## Pt/Mo(110), single adatom at a close-packed step
transition-state theory on PBEsol with r²SCAN+rVV10's prefactor results
remark: the same calculation in r2SCAN+rVV10 missed its lab check on barriers
rate per path of descending the step by a hop (25 °C): 0.078 s⁻¹
rate per path of descending the step by a hop (100 °C): 35 s⁻¹
rate per path of descending the step by a hop (250 °C): 36000 s⁻¹
rate per path of descending the step by a hop (400 °C): 1.7e+06 s⁻¹

## single Rh adatom at a square-microfacet (A-type) step on the Ru(0001) surface
transition-state theory on r²SCAN+rVV10 with PBEsol's prefactor results
remark: this method missed its lab check on barriers; the program warned about an electronic state; the slab's magnetism may be an artefact
rate per path of descending the step by a hop (25 °C): 0.0032 s⁻¹
rate per path of descending the step by a hop (100 °C): 3.2 s⁻¹
rate per path of descending the step by a hop (250 °C): 8500 s⁻¹
rate per path of descending the step by a hop (400 °C): 680000 s⁻¹

## isolated Ir adatom at an Si-alloyed B-type step edge on Ir(111) (Si in alternate edge sites)
transition-state theory on RPBE with r²SCAN+rVV10's prefactor results
remark: the same calculation in r2SCAN+rVV10 missed its lab check on barriers; the adatom is metastable, as it's lower once it enters or rearranges the surface; the added element's arrangement is assumed
rate per path of descending the step by a hop (25 °C): 690 s⁻¹
rate per path of descending the step by a hop (100 °C): 57000 s⁻¹
rate per path of descending the step by a hop (250 °C): 8.6e+06 s⁻¹
rate per path of descending the step by a hop (400 °C): 1.4e+08 s⁻¹

## isolated Cu adatom at an Co-alloyed B-type step edge on Cu(111) (Co in alternate edge sites)
transition-state theory on PBEsol results
remark: the same calculation in r2SCAN+rVV10 missed its lab check on barriers; the added element's arrangement is assumed
rate per path of descending the step by a hop (25 °C): 74000 s⁻¹
rate per path of descending the step by a hop (100 °C): 2.3e+06 s⁻¹
rate per path of descending the step by a hop (250 °C): 1.2e+08 s⁻¹
rate per path of descending the step by a hop (400 °C): 1e+09 s⁻¹

## isolated Rh adatom at an Sb-alloyed B-type step edge on Rh(111) (Sb in alternate edge sites)
transition-state theory on RPBE with PBEsol's prefactor results
remark: the same calculation in r2SCAN+rVV10 missed its lab check on barriers; the adatom is metastable, as it's lower once it enters or rearranges the surface; the added element's arrangement is assumed
rate per path of descending the step by a hop (25 °C): 230 s⁻¹
rate per path of descending the step by a hop (100 °C): 21000 s⁻¹
rate per path of descending the step by a hop (250 °C): 3.5e+06 s⁻¹
rate per path of descending the step by a hop (400 °C): 6.1e+07 s⁻¹